Simulation summary

Crystal	System	Theory	Remark	Ga 1s binding energy shift without final-state effects, relative to the Ga average in the defect-free film [eV]	Change in the atom's initial-state Ga 1s binding energy on introducing the defect [eV]
melt-quenched amorphous InGaZnO4 (quench rate 3 K/ps)	Ga atom (bonded to 4 O; 2.89 Å from the defect) at interstitial H (charge -1; as H on metal; nearest metals Ga at 1.6 Å, Zn at 1.8 Å, Zn at 2.5 Å, Ga at 2.6 Å and Zn at 2.7 Å)	DFT (r2SCAN)	not checked against measurements; a learned potential made the glass; usually not the lowest form at this charge; without the cell's charged background, about 0.2 eV higher per unit of positive charge; with the core hole its sign may differ	-0.72	-0.06